Computed values

Formula; Space group; System; Theory; Remark; Formation energy from the elements [eV atom⁻¹]
FeNi2O4; Fd-3m; -; DFT (PBE); doubtful; -0.90
TiNbRu2; Fm-3m; -; DFT (PBEsol); -; -0.46
W6C5; C2/m; -; DFT (PBEsol); -; 0.07
PtNiZn2; Pmmm; -; PET-OMat-S (machine-learned potential); -; -0.40
Al3InSb2As2; Cmm2; -; revPBE; doubtful: it includes the strain energy of another functional's geometry; -0.26
ordered PbS0.5Se0.5; P3m1; -; SCAN; doubtful: it includes the strain energy of another functional's geometry; -0.45
SiC; P-6m2; two-dimensional (2D) nanosheet, 1 ML; DFT-LDA; doubtful: it includes the strain energy of another functional's geometry; 0.37
ReW3S6Se2; P3m1; -; LAK; doubtful: it includes the strain energy of another functional's geometry; -0.61